DFT results

When C14H22CuN4 (space group P-1) (at 0.5 GPa) is calculated with r2SCAN+D3(BJ), the maximum local spin moment is 0.614 μ_B.